Calculated properties

crystal & space group & case & method & remark & result \\
\hline
H-covered GaN(0001) & - & neutral Sb atom on N's site, H on three top atoms in four, 1.05 nm² cell & r2SCAN+rVV10 & includes a rearrangement of the surface & Sb Bader charge, second atomic layer -0.12 e; Bader charge of the Sb atom in the fourth atomic layer -0.78 e \\
cubic MgZn₃Se₄ & No. 215 & magnesium-site antimony, alloy with ordered site occupancies & r²SCAN & - & QTAIM charge of the Sb atom with the defect in the +3 charge state 1.21 e; QTAIM charge of the Sb atom with the defect in the +2 charge state 1.07 e; QTAIM charge of the Sb atom with the defect in the +1 charge state 1.01 e; QTAIM charge of the Sb atom with the defect in the 0 charge state 0.70 e; QTAIM charge of the Sb atom with the defect in the -1 charge state 0.50 e \\